DFT results

HSE06 run on GaAlBNAs₂ (space group Cm, monoclinic) (remark: doubtful: the cell and its end members may not have kept one structure) finished: energy of mixing from GaB2NAs2 and GaAl2NAs2 in the P3m1 structure = 93.55 meV/atom
r²SCAN run on Ga₂AlB₃N₂As₄ (space group Cm, monoclinic) finished: energy of mixing from GaB2NAs2 and GaAl2NAs2 in the P3m1 structure = 105.8 meV/atom